Computed values

When RuCo (space group R-3m, No. 166) is calculated with vdW-DF-cx (remark: not the ground state), the net magnetization is 0.19 Bohr magnetons per atom. We ran r2SCAN on CoAuCuIn (space group F-43m, No. 216) and found that its average DOS within approximately ±0.2 eV of the Fermi level is 0.443 states/eV per atom, its average band velocity magnitude at EF is 7.053 10⁵ m/s, its spin polarisation near the Fermi level is -41.96 % and its maximum atom-resolved spin moment is 1.725 Bohr magnetons. We ran r2SCAN on La3ScO6 (space group Pm) (on the lattice of La3YO6) and found that its mean nearest-neighbor separation is 2.241 Å and its mean distance d_avg of the 4 nearest atoms from the Sc site is 2.040 Å. We ran PBE+U on Li2CoVF7 (space group Imma, No. 74) and found that its net magnetization is 0.09 Bohr magnetons per atom. When ordered K0.5Na0.5Pt2Se1.5S1.5 (space group Cm, No. 8) (-1.6% (001) biaxial strain) is calculated with HSE06@PBE, the calculated smallest direct gap is 1.845 eV. We ran PET-OMat-S (machine-learned potential) on NiAs-type aluminium phosphide (space group P63/mmc, No. 194) (+1% (0001) biaxial strain) and found that its lowest zone-center optical phonon frequency (negative if imaginary) is 152.0 cm⁻¹. When fluorite-type AuGa2 is calculated with WC, the average DOS within approximately ±0.2 eV of the Fermi level is 0.311 states/eV per atom and the average band velocity magnitude at EF is 11.25 10⁵ m/s. When Ta4Nb3C7 (space group R3m, No. 160) (+1% (0001) biaxial strain) is calculated with PBEsol, the lattice strain perpendicular to the (0001) planes is -0.725 %.